Simulation summary

According to r²SCAN, Heusler Ni₂HfAl (Fm3̄m) (remark: not checked against measurements) has an EPC constant λ of 0.724, an electron–phonon transport coupling parameter of 0.814 and a logarithmic average phonon frequency ω_log of 10.3 meV.
According to PBEsol, anti-NiAs-type RhB (remark: not checked against measurements) has an EPC constant λ of 0.162, a transport e-ph coupling strength in the a direction, λ_tr,a of 0.179, a transport electron-phonon coupling constant λ_tr along c of 0.153 and a logarithmic average phonon frequency ω_log of 24.1 meV.
At the r²SCAN level, CrB-type NbB (remark: not checked against measurements) shows an EPC constant λ of 0.251, a transport e-ph coupling strength in the a direction, λ_tr,a of 0.244, a λ_tr along the b axis of 0.253, a transport electron-phonon coupling constant λ_tr along c of 0.245 and a logarithmic average phonon frequency ω_log of 35.0 meV.
At the PBEsol level, Cd₃In (Pm3̄m) (remark: not checked against measurements; the lattice has imaginary phonons at 295 K in one or more functionals) shows an EPC constant λ of 0.629, an electron–phonon transport coupling parameter of 0.608 and a logarithmic average phonon frequency ω_log of 6.06 meV.
According to r²SCAN, CaCu2Si2 (I4/mmm) (remark: not checked against measurements) has an EPC constant λ of 0.270, a transport e-ph coupling strength in the a direction, λ_tr,a of 0.277, a transport electron-phonon coupling constant λ_tr along c of 0.282 and a logarithmic average phonon frequency ω_log of 22.6 meV.
According to RPBE, SrPd₅ (P6/mmm) (remark: not checked against measurements) has an EPC constant λ of 0.341, a transport e-ph coupling strength in the a direction, λ_tr,a of 0.346, a transport electron-phonon coupling constant λ_tr along c of 0.405 and a logarithmic average phonon frequency ω_log of 10.1 meV.
According to RPBE, B2 ScPd (remark: not checked against measurements; the phonons aren't converged) has an EPC constant λ of 0.305, an electron–phonon transport coupling parameter of 0.383 and a logarithmic average phonon frequency ω_log of 11.1 meV.
At the PBEsol level, C40 VSi₂ (remark: not checked against measurements) shows an EPC constant λ of 0.376, a transport e-ph coupling strength in the a direction, λ_tr,a of 0.377, a transport electron-phonon coupling constant λ_tr along c of 0.404 and a logarithmic average phonon frequency ω_log of 33.3 meV.
According to PBEsol, AlB2 (P6/mmm) (remark: not checked against measurements) has an EPC constant λ of 0.427, a transport e-ph coupling strength in the a direction, λ_tr,a of 0.371, a transport electron-phonon coupling constant λ_tr along c of 0.473 and a logarithmic average phonon frequency ω_log of 47.8 meV.
At the r²SCAN level, rock-salt ZrP (remark: not checked against measurements) shows an EPC constant λ of 0.782, an electron–phonon transport coupling parameter of 1.17 and a logarithmic average phonon frequency ω_log of 16.1 meV.
According to PBEsol, CrB-type ZrAl (Cmcm) (remark: not checked against measurements) has an EPC constant λ of 0.496, a transport e-ph coupling strength in the a direction, λ_tr,a of 0.674, a λ_tr along the b axis of 0.517, a transport electron-phonon coupling constant λ_tr along c of 0.498 and a logarithmic average phonon frequency ω_log of 15.2 meV.
According to PBEsol, LuNi₄B (P6/mmm) (remark: not checked against measurements) has an EPC constant λ of 0.228, a transport e-ph coupling strength in the a direction, λ_tr,a of 0.217, a transport electron-phonon coupling constant λ_tr along c of 0.233 and a logarithmic average phonon frequency ω_log of 18.2 meV.
At the PBEsol level, A15 Mo₃Al (Pm3̄n) (remark: not checked against measurements) shows an EPC constant λ of 0.291, an electron–phonon transport coupling parameter of 0.298 and a logarithmic average phonon frequency ω_log of 24.8 meV.
According to r²SCAN, LaPd₂Si₂ (I4/mmm) (remark: not checked against measurements) has an EPC constant λ of 0.409, a transport e-ph coupling strength in the a direction, λ_tr,a of 0.500, a transport electron-phonon coupling constant λ_tr along c of 0.384 and a logarithmic average phonon frequency ω_log of 15.1 meV.
At the RPBE level, V₃B₂ (P4/mbm) (remark: not checked against measurements) shows an EPC constant λ of 0.178, a transport e-ph coupling strength in the a direction, λ_tr,a of 0.182, a transport electron-phonon coupling constant λ_tr along c of 0.180 and a logarithmic average phonon frequency ω_log of 39.5 meV.
At the r²SCAN level, C54 TiGe2 (Fddd) (with a the shortest axis and c the longest) (remark: not checked against measurements) shows an EPC constant λ of 0.302, a transport e-ph coupling strength in the a direction, λ_tr,a of 0.306, a λ_tr along the b axis of 0.348, a transport electron-phonon coupling constant λ_tr along c of 0.293 and a logarithmic average phonon frequency ω_log of 20.4 meV.